At the r2SCAN level, an O atom (bonded to 1 In and 3 Zn at 1.96 to 2.19 Å) in amorphous phase of In-Ga-Zn-O with 1:1:4 cation stoichiometry (quenched structure 3, no defects) (remark: such values missed their lab check; a learned potential made the glass) shows a ¹⁷O quadrupole coupling C_Q (eQV_zz/h) of -2.84 MHz and a η_Q of 0.46.
At the r2SCAN level, a Ga atom (bonded to 4 O at 1.81 to 1.89 Å) (the 3rd highest in coupling of 4 such) in amorphous InGaZnO4 of low density (4.75 g/cm³) (defect-free, quenched sample 8) (remark: such values missed their lab check; a learned potential made the glass; the sign means little, as η is near 1) shows a quadrupole interaction constant C_Q of the ⁷¹Ga nucleus of 9.4 MHz and a η_Q of 0.96.
According to transition-state theory on optB88-vdW//r²SCAN+rVV10, the reaction O-H* + GeH4 → O-GeH3* + H2 on amorphous Si2N2O (1.7 NH2/nm², 3.4 OH/nm², 3.4 NH/nm²) (surface cell area 1.18 nm², p = 10 Pa) (remark: r2SCAN+rVV10 missed its lab check on sticking probabilities; its edge-sharing tetrahedra may be unusually reactive; one patch of a glass that a learned potential made; the slab has a lower form) has a base-10 logarithm of the per-site net rate in s⁻¹ at 150 °C, assuming no competing reactions of -12.4, a base-10 logarithm of the per-site net rate in s⁻¹ at 250 °C, assuming no competing reactions of -9.8, a base-10 logarithm of the per-site net rate in s⁻¹ at 350 °C, assuming no competing reactions of -8.0 and a base-10 logarithm of the per-site net rate in s⁻¹ at 450 °C, assuming no competing reactions of -6.8.
At the r²SCAN+rVV10//rev-vdW-DF2 level, the reaction AlH(CH3)2* → AlH(CH3)* + CH3* on Al/Rh-terminated RhAl(110) (remark: the same calculation in rev-vdW-DF2 missed its lab check; only an estimate, as no saddle converged) shows an E_a,app (from the gas-phase reactant) of -2.58 eV.
At the PBE0-D3(BJ)//ωB97X-D3(BJ) level, the gas-phase ion-pair formation e⁻ + Ru(C2Me2)(CO)4 → Ru(C2Me2)(CO)3⁻ + CO⁺ + e⁻ (C2Me2: 2-butyne) (remark: not checked against measurements) shows a thermochemical onset at 0 K of 13.64 eV.
According to ωB97M-V/SMD//B3LYP-D4 with 12 explicit outer waters, the solution-phase equilibrium [TaOCl(OH)3(H2O)]⁻ ⇄ [TaOCl(OH)4]²⁻ + H⁺ (solvent: water) (remark: this method missed its lab check; the method's mean absolute error on like measurements is 1.6 log units) has an ionisation constant pKa at 25 °C of 5.6 and a standard reaction Gibbs energy at 25 °C of 32.0 kJ mol⁻¹.
At the harmonic transition-state theory on optB88-vdW//rev-vdW-DF2 level, the splitting of adsorbed H2 into 2 adsorbed hydrogen atoms on the ruthenium (0001) surface bearing 1.9 acetylacetonate groups per square nanometer (1.59 nm² cell, acac: acetylacetonate) (remark: the same calculation in rev-vdW-DF2 missed its lab check on clean surfaces' barriers; an adsorbed state may be short-lived) shows a log10(k_f/s⁻¹) at 200 °C of 12.5, a log10(k_f/s⁻¹) at 300 °C of 12.7 and a log10(k_f/s⁻¹) at 400 °C of 12.8.
According to r2SCAN, an O atom (bonded to 1 In, 1 Ga and 1 Zn; to 2 In, 1 Ga and 1 Zn without the defect; 2.31 Å from the defect) at an O vacancy (charge +2; the missing O was bonded to 2 In and 2 Ga; nearest metals Ga at 2.2 Å, In at 2.3 Å, In at 2.5 Å, Ga at 2.8 Å and Zn at 3.3 Å) in amorphous In-Ga-Zn oxide (In:Ga:Zn = 4:1:1) (remark: such values missed their lab check; a learned potential made the glass; includes a lasting rearrangement of the glass) has a ¹⁷O quadrupole coupling C_Q (eQV_zz/h) of 2.95 MHz and a η_Q of 0.21.
At the rev-vdW-DF2 level, the reaction CuI* + SiH3* → Cu* + SiH3I* on Cu(111) (remark: this method missed its lab check) shows an activation energy E_a (reference: reactants adsorbed separately) of 1.02 eV.
At the transition-state theory with Eckart tunneling on ωB97M-V//ωB97X-D3(BJ) level, the gas-phase oxidative-addition pathway from Pt(CH3)2(CO) + Si2H6 to Pt(SiH3)2(CH3)2(CO) (remark: this method missed its lab check on rates; overstated, as the saddle lies below the reactants; may be far slower at low pressure) shows a base-10 logarithm of the high-pressure-limit probability of reaction per collision at 100 °C of 0.0, a base-10 logarithm of the high-pressure-limit probability of reaction per collision at 200 °C of -0.6, a base-10 logarithm of the high-pressure-limit probability of reaction per collision at 300 °C of -1.3 and a base-10 logarithm of the high-pressure-limit probability of reaction per collision at 400 °C of -1.9.
According to transition-state theory on RPBE with PBEsol's prefactor, a single Ir adatom at an A step (with a square microfacet), with Mn in every second site of its edge, of Ir(111) (remark: the same calculation in r2SCAN+rVV10 missed its lab check on barriers; the adatom is metastable, as it's lower once it enters or rearranges the surface; the added element's arrangement is assumed) has a step-edge diffusion hop rate per path along the lower side of the step at 25 °C of 7.1e-10 s⁻¹, a step-edge diffusion hop rate per path along the lower side of the step at 100 °C of 1.7e-05 s⁻¹, a step-edge diffusion hop rate per path along the lower side of the step at 250 °C of 1.7 s⁻¹ and a step-edge diffusion hop rate per path along the lower side of the step at 400 °C of 1000 s⁻¹.
According to PBEsol, monoclinic (P21/c) HfO2 with Sn on 25% of the cation sites (stress-free, one quasi-random Hf24Sn8O64 cell) (remark: not checked against measurements) has an energy above the polar orthorhombic phase (Pca2_1) of -44.6 meV per formula unit.
According to HSE06 on r²SCAN+rVV10 geometries, a freestanding HfO2 membrane with (011) faces and 8 cation layers, derived from the polar oIII polymorph (Pca2_1) (polar axis along c, under +1.5% biaxial strain, 1 OH⁻ adsorbed on the positive surface and 1 H⁺ on the negative surface per 38 Å² cell) (remark: not checked against measurements; sensitive to the arrangement of H; the k-mesh can miss a band edge) has an ionization energy I at the face with positive polarization charge of 7.75 eV, an ionisation energy I of the surface with negative bound charge of 6.00 eV, an electron affinity χ of the positively poled surface of 3.06 eV, an EA (negative polar face) of 1.31 eV and a calculated bandgap (counting any surface states) of 4.69 eV.
According to r2SCAN, an O atom (bonded to 2 In and 1 Ga; 1.75 Å from the defect) at interstitial H (charge +1; as a hydroxyl; nearest metals In at 2.5 Å, Zn at 2.5 Å, Zn at 2.5 Å, Ga at 2.7 Å and Ga at 3.0 Å) in amorphous In-Ga-Zn oxide (In:Ga:Zn = 3:1:2) (remark: such values missed their lab check; a learned potential made the glass) has a ¹⁷O quadrupole coupling C_Q (eQV_zz/h) of 3.77 MHz and a η_Q of 0.55.
At the PBEsol level, the (103) twin boundary in MnP-type NiSi (remark: not checked against measurements; a lower structure may exist; the cut leaves faces that lie above the crystal's plain ones) shows a work of separation into two free surfaces of 3.98 J/m^2.
According to rev-vdW-DF2, the reaction CHCHCHCH(CH)O* + O* → CHCHCHCH(C)O* + OH* on Mo(111) (remark: not checked against measurements) has a ΔE_rxn (species adsorbed separately) of -0.04 eV.
At the r²SCAN+rVV10//rev-vdW-DF2 level, BHBr2 adsorbed on W(110) (remark: the same calculation in rev-vdW-DF2 missed its lab check; some starts fell apart, so it may be short-lived) shows an adsorption energy E_ads (negative = bound) of -3.16 eV and a reaction energy to form it from the gases HBr, BH3 and H2 of -4.72 eV.
At the ωB97M-V//ωB97X-D3(BJ) level, gas-phase CF3 elimination from Si(CF3)3⁻ yielding Si(CF3)2⁻ (remark: not checked against measurements) shows a 0 K dissociation energy of 3.67 eV.
According to r2SCAN, one Zn interstitial in organosilicate glass (SiCOH) with one CH3 per Si (charge state +2, ground-state site in each structural model, averaged over models) (remark: this method missed its lab check; the glass is a bond-switching model) has a d_min(Zn–X), X = any neighbouring atom of 1.97 Å.
According to r2SCAN, an ordered alloy with iron at a site fraction x = 1/8 on the gallium sublattice of GaN (P63mc) (hexagonal wurtzite, P3m1-symmetric Ga7FeN8 cell with no net charge, stretched along [0001], free of lateral and shear stress) has a lateral strain ε_lat normal to the plane containing the load axis and [2-1-10] at 1% longitudinal tensile strain of -0.2 %, a lateral strain ε_lat normal to the plane containing the load axis and [2-1-10] at 2.5% longitudinal tensile strain of -0.5 %, a lateral strain ε_lat normal to the plane containing the load axis and [2-1-10] at 5% longitudinal tensile strain of -0.9 %, a lateral strain ε_lat normal to the plane containing the load axis and [2-1-10] at 7.5% longitudinal tensile strain of -1.2 %, a lateral strain ε_lat normal to the plane containing the load axis and [2-1-10] at 10% longitudinal tensile strain of -1.5 % and a lateral strain ε_lat normal to the plane containing the load axis and [2-1-10] at 12.5% longitudinal tensile strain of -1.6 %.
At the rev-vdW-DF2 level, AlCl(ads) on Co(0001) (A = 0.85 nm²) (remark: a forced packing, past saturation; the program warned about an electronic state) shows a WF at 11.8 per nm² of 4.67 eV and a Bader net charge per adsorbed species (mean) at 11.8/nm² of 0.87 e.
At the HSE06 + Boltzmann transport with a constant mean free path level, hexagonal Zr5Sn3Si (P63/mcm) (structure optimized with r2SCAN) (remark: not checked against measurements) shows a [ρ(B) − ρ(0)]/ρ(0) (orbital, B ⊥ J, mean of three axes, Bλ = 100 T nm) of 4.0 %, a [ρ(B) − ρ(0)]/ρ(0) (orbital, B ⊥ J, mean of three axes, Bλ = 1000 T nm) of 80 %, a longitudinal orbital MR (three-axis average, field × mean free path = 100 T nm) of 1.8 % and a longitudinal orbital MR (three-axis average, field × mean free path = 1000 T nm) of 23 %.
At the ωB97M-V/SMD//B3LYP-D4 level, the aqueous cleavage of the Si-O bond of Si(OH)3-OH by NH3 (3 further explicit waters, etchant at 1 mol/L, associative path) (remark: this method missed its lab check) shows an electronic energy change on forming the reactant complex from the isolated reactants of -50.0 kJ mol⁻¹, an electronic energy of the Si–N bond-forming first transition state with respect to the separated reactants of -16.0 kJ mol⁻¹, an electronic energy of INT1 (adduct) relative to the isolated reactants of -34.0 kJ mol⁻¹, a second-step (2 H transfers) transition-state electronic energy relative to the reactants at infinite separation of 34.7 kJ mol⁻¹, a relative electronic energy of the second intermediate (adduct, separated reactants set to zero) of 30.5 kJ mol⁻¹ and a relative electronic energy of TS3 (Si–O scission with H transfer, separated reactants = 0) of 36.4 kJ mol⁻¹.
According to transition-state theory on HSE06-D3(BJ)//r²SCAN+rVV10, the reaction MoCl5 → MoCl4* + Cl* at a full inhibitor layer of aniline (bound by aniline + OH* → C6H6N* + H2O; 3.6 per nm²) on wurtzite-structure (B4) CoO(0001) with 5.7 bridging OH per nm², standing in for the native oxide of cobalt (surface cell area 1.40 nm², p = 10 Pa) (remark: not checked against measurements; from a constrained structure, not a true saddle; its electronic state is in doubt; the adsorbed precursor is ionized, so this holds only at about one per cell; the rate leaves out the wait in a deeper state, so may be far too fast; the top may be a constrained point on the way into the layer; with estimated vibrations) has a k_B T² d ln k/dT for the reaction from the adsorbed state at 400 °C of 0.79 eV, a log10 of the rate constant from the adsorbed state in s⁻¹ at 400 °C of 6.6 and a log10 of forward reaction events per site per second at 400 °C, disregarding the reverse reaction of 4.1.
At the LAK on r²SCAN geometries level, an In atom (bonded to 5 O at 1.97 to 2.38 Å) in In2O3 in the amorphous phase (quenched structure 4, no defects) (remark: such values missed their lab check, which had only other elements; a learned potential made the glass) shows a ¹¹⁵In quadrupolar coupling constant C_Q of -389 MHz.
According to r²SCAN+rVV10, a 4-layer stack of InSe in AbbA CaaC AccA CaaC stacking (atomic planes listed from the bottom, A/B/C for anions and a/b/c for cations) (remark: not checked against measurements) has an average electrostatic potential at the atoms of layer 2 relative to those of layer 1 (layers numbered from the bottom) of 14.9 mV, an areal density of electrons transferred upward from layer 1 to layer 2 of -0.42 ×10¹² cm⁻², an average electrostatic potential at the atoms of layer 3 relative to those of layer 2 (layers numbered from the bottom) of -1.3 mV, an areal density of electrons transferred upward from layer 2 to layer 3 of 0.03 ×10¹² cm⁻², an average electrostatic potential at the atoms of layer 4 relative to those of layer 3 (layers numbered from the bottom) of -13.4 mV and an areal density of electrons transferred upward from layer 3 to layer 4 of 0.11 ×10¹² cm⁻².
According to scalar-relativistic r²SCAN, an isolated system of one neutral potassium atom and one neutral barium atom (lowest-energy state found, zero impact parameter, as a function of c.m. collision energy) (remark: not checked against measurements) has a minimum interatomic separation R_min in a collision at 1000 eV of 0.606 Å and a minimum interatomic separation R_min in a collision at 3000 eV of 0.4155 Å.
At the RPBE//rev-vdW-DF2 level, Pt(CH2)(CH3)* → Pt(CH3)* + CH2* on Si-terminated PtSi(011) (lattice parameters b < a < c) shows a barrier height from the adsorbed reactant to the transition state of 0.43 eV.
At the PBEsol level, randomly placed Si vacancies in TiSi2 (Fddd) (6.2 per 100 lattice sites, or 9% of the Si sites) shows a density of states at the Fermi level of 0.52 states/(eV atom).
At the CCSD(T)//ωB97X-D3(BJ) level, gaseous S(O)H2 (name: dihydridooxosulfur) shows a vertical ionization potential of 10.26 eV.
According to B3LYP-D4/C-PCM with no outer waters, [Cu(C4H13N3)(H2O)]+ (solvent: water) (roughly tetrahedral, singlet, ligand bound by 3 amine N; ligand, in any protonation state: diethylenetriamine) has a distance from the most positive H to its bonded O atom of 0.970 Å, a ZPE correction of 557.6 kJ mol⁻¹ and a CN of Cu of 4.
At the r²SCAN ΔSCF on r²SCAN+rVV10 geometries level, an N atom (in C6H16HfN2; bonded to 2 C and Hf; one of 2 alike) of the adsorbed product of the step O-H* + O-Hf(NEtMe)3* → (O)2Hf(NEtMe)2* + HNEtMe (earlier: Hf(NEtMe)4 binds at O-H and loses NEtMe as HNEtMe) on hydroxylated hexagonal La2O3(0001) (10.0 OH/nm²) (surface coverage 0.83 nm⁻²) (remark: its lab check passed, but had no case like this; one of several forms of this termination; the surface is metastable, as it has a lower form; the product may have lower forms; a little less sure, as it converged slowly) shows a N 1s BE (vs. E_vac of the adsorbate-free surface, one-point calibration to experiment) of 400.97 eV.